Crystal	Space group	Method	Remark	Result
AcWO4	C2/c	HSE06 hybrid DFT	-	calculated smallest valence-to-conduction band separation at the same k-point 1.55 eV
KNaPo	Pnma	HSE06 hybrid DFT	-	calculated smallest valence-to-conduction band separation at the same k-point 1.94 eV; calculated electronic band gap Eg with SOC included 1.24 eV; calculated lowest direct bandgap including spin-orbit interaction 1.24 eV
Rb3HoTm2S6	C2/m	HSE06 hybrid DFT	4f levels left out	calculated smallest valence-to-conduction band separation at the same k-point 3.68 eV
ZnMn3O7·3H2O	R-3	r²SCAN+U+rVV10	-	calculated smallest valence-to-conduction band separation at the same k-point 2.35 eV